Calculated properties

- gas-phase ligand exchange Ru(Me-amd)2(CO)2 + AlCl3 → Ru(Me-amd)Cl(CO)2 + Al(Me-amd)Cl2, Me-amd: N,N'-dimethylacetamidinate: ωB97M-V//ωB97X-D3(BJ) (remark: not checked against measurements) enthalpy of the singlet transition state for step 1 of 2 relative to the separated reactants at 298 K -149.0 kJ/mol
- the gas-phase ligand exchange Pt(CH3)2(cod) + AlI3 → Pt(CH3)(cod)I + Al(CH3)I2, cod: 1,5-cyclooctadiene: PBE0-D3(BJ)//ωB97X-D3(BJ) (remark: not checked against measurements; the saddle lies below the separated products; part of the path wasn't followed, so the barrier may be higher) enthalpy change from the separated reactants to the singlet activated complex at 298 K -73.8 kJ/mol
- gas-phase ligand transfer Mo(N(CH3)2)4 + Si2H6 -> MoH(N(CH3)2)3 + CH3N(CH3)SiH2SiH3: r²SCAN-D4//ωB97X-D3(BJ) (remark: not checked against measurements) enthalpy change from the isolated reactants to the transition state of step 1 of 2 on the S = 1 surface at 298 K 37.0 kJ/mol
- the gas-phase ligand exchange MoI4 + BCl3 → MoClI3 + BCl2I: PBE0-D3(BJ)//ωB97X-D3(BJ) (remark: not checked against measurements) enthalpy change from the isolated reactants to the transition state of step 2 of 2 on the S = 1 surface at 298 K 31.3 kJ/mol